## MgCd₆Te₇ (Cm), Sb at the Cd position (site 3 of 3), 1 of 12 replaced
r2SCAN meta-GGA results
lattice constant a: 8.048 Å
lattice constant b: 32.58 Å
lattice constant c: 4.637 Å
mean distance from the doped site to its 4 nearest neighbours: 3.111 Å
change in volume per atom: 1.368 %

## CdI2, sheet
r2SCAN meta-GGA results
lattice constant a: 4.288 Å
height between the outermost atoms: 3.429 Å

## CaMg₂Pt (Pnma), Li at the Mg position, 1 of 16 replaced
r2SCAN meta-GGA results
lattice constant a: 7.900 Å
lattice constant b: 7.930 Å
lattice constant c: 5.660 Å
mean distance from the doped site to its 12 nearest neighbours: 3.145 Å
change in volume per atom: -0.434 %

## CdAs₂ (I4₁22), Pd at the As position, Pd doping level: 6.25%
r2SCAN meta-GGA results
lattice constant a: 8.047 Å
lattice constant c: 4.681 Å
mean distance from the doped site to its 4 nearest neighbours: 2.615 Å
change in volume per atom: -0.663 %

## BeZn3Te4 (P-4m2), Br substituting for Te (next to 2 Be and 2 Zn), 1 in 16
r2SCAN meta-GGA results
lattice constant a: 4.241 Å
lattice constant c: 12.06 Å
mean distance from the doped site to its 4 nearest neighbours: 2.657 Å
change in volume per atom: 0.266 %

## zircon-type ZrSiO₄, Mo at the Zr position, 1 of 6 replaced
r2SCAN meta-GGA results
lattice constant a: 6.599 Å
lattice constant c: 5.990 Å
mean distance from the doped site to its 8 nearest neighbours: 2.189 Å
change in volume per atom: -0.720 %

## Cd₂Hg₃Zn₂Te₇ (P1), Li at the Hg position (site 3 of 3), 1 of 6 replaced
r2SCAN meta-GGA results
lattice constant a: 4.477 Å
lattice constant b: 10.25 Å
lattice constant c: 11.12 Å
mean distance from the doped site to its 4 nearest neighbours: 2.726 Å
change in volume per atom: -1.491 %

## In₆PAs₅ (R3)
r2SCAN meta-GGA results
lattice constant a: 7.421 Å
lattice constant c: 21.13 Å

## MgSc₄PtCu₂ (R3̄m)
r2SCAN meta-GGA results
lattice constant a: 4.695 Å
lattice constant c: 23.29 Å
density: 5.897 g/cm³
mean distance to the nearest neighbour: 2.785 Å
shortest distance between two atoms: 2.715 Å

## RuIr₂Co, (100) film, thickness ≈ 8 Å, indexed as {110} in the underlying tetragonal cell
DFT (PBEsol) results
remark: doubtful
lattice constant a: 3.725 Å
lattice constant b: 7.463 Å
mean distance to the nearest neighbour: 2.538 Å
height between the outermost atoms: 5.484 Å

## LaScGe₂O₇ (C2)
HSE06 hybrid DFT results
lattice constant a: 7.055 Å
lattice constant b: 8.958 Å
lattice constant c: 4.865 Å

## Ga3B2P5 (R3m), In substituting for Ga (site 3 of 3), 1 in 9
r2SCAN meta-GGA results
lattice constant a: 3.623 Å
lattice constant c: 45.02 Å
mean distance from the doped site to its 4 nearest neighbours: 2.440 Å
change in volume per atom: 1.977 %

## Ba2ZrFeO6 (Fm-3m), La substituting for Ba, 1 in 6
DFT (PBEsol) results
lattice constant a: 7.958 Å
mean distance from the doped site to its 12 nearest neighbours: 2.748 Å
change in volume per atom: -0.839 %

## HgGaTeI, sheet
r2SCAN meta-GGA results
lattice constant a: 4.163 Å
height between the outermost atoms: 5.502 Å

## BaAgSi (P213)
r2SCAN meta-GGA results
lattice constant a: 6.906 Å

## Co₂AlSi₂ (P3̄m1), W at the Co position, 1 of 12 replaced
r2SCAN meta-GGA results
lattice constant a: 3.931 Å
lattice constant c: 4.646 Å
mean distance from the doped site to its 11 nearest neighbours: 2.576 Å
change in volume per atom: 3.353 %

## YFe₂O₄ (P2/m), Ni at the Fe position, 1 of 8 replaced
r2SCAN meta-GGA results
remark: doubtful: the cell's symmetry or starting geometry may have kept it from a lower structure
lattice constant a: 6.065 Å
lattice constant b: 3.498 Å
lattice constant c: 8.370 Å
mean distance from the doped site to its 5 nearest neighbours: 2.172 Å
change in volume per atom: -0.550 %

## ScAuO₃ (Cmmm)
r2SCAN meta-GGA results
lattice constant a: 8.070 Å
lattice constant b: 10.09 Å
lattice constant c: 3.159 Å

## Sc₆InN₇ (I4/mmm), O at the N position (site 2 of 4), O doping level: 7.14%
r2SCAN meta-GGA results
lattice constant a: 3.189 Å
lattice constant c: 31.75 Å
mean distance from the doped site to its 6 nearest neighbours: 2.275 Å
change in volume per atom: -0.332 %

## Sr₂Mg₂SiSn (P2₁/m)
r2SCAN meta-GGA results
lattice constant a: 9.053 Å
lattice constant b: 4.655 Å
lattice constant c: 9.055 Å
density: 3.656 g/cm³
mean distance to the nearest neighbour: 3.019 Å
β of the conventional cell: 118.1 °

## L12 Pt₃In, Al at the Pt position, 1 of 24 replaced
r2SCAN meta-GGA results
lattice constant a: 4.014 Å
mean distance from the doped site to its 12 nearest neighbours: 2.802 Å
change in volume per atom: -0.034 %

## BaSnO₃ (Imma), Ga at the Sn position, 1 of 6 replaced
DFT (PBEsol) results
lattice constant a: 5.802 Å
lattice constant b: 8.218 Å
lattice constant c: 5.797 Å
mean distance from the doped site to its 6 nearest neighbours: 2.018 Å
change in volume per atom: -1.351 %

## NiAs-type MgTe (P6₃/mmc), P at the Mg position, 1 of 24 replaced
r2SCAN meta-GGA results
lattice constant a: 4.196 Å
lattice constant c: 6.872 Å
mean distance from the doped site to its 6 nearest neighbours: 2.907 Å
change in volume per atom: -0.207 %

## Sr₂Ni₄Ga₃Sn (C222)
r2SCAN meta-GGA results
lattice constant a: 6.077 Å
lattice constant b: 6.114 Å
lattice constant c: 9.872 Å